Simulation summary

- ScSnNbO6 in P42nm, #102, electrons: r2SCAN + SOC Seebeck coefficient at 600 K and a carrier concentration of 1e+18 cm⁻³ -628 μV K⁻¹, Seebeck coefficient at 600 K and a carrier concentration of 1e+19 cm⁻³ -430 μV K⁻¹, Seebeck coefficient at 600 K and a carrier concentration of 1e+20 cm⁻³ -239 μV K⁻¹, Seebeck coefficient at 600 K and a carrier concentration of 1e+21 cm⁻³ -91 μV K⁻¹